Computed values

- GaN: GaN with 1 C and 1 Mg added, and 2 Ga and 1 N removed, in charge state −2, structure 432fb5: PBEsol energy from the start -1.10 eV
- rhombohedral Cu3CdZnIn (No. 160): r2SCAN volume 14.8 Å³/atom
- trigonal Hf5Cd2Sn3B6 (No. 156): r2SCAN formation energy -0.66 eV/atom
- SnNOF5 (Cc): HSE06 computed least direct gap 5.10 eV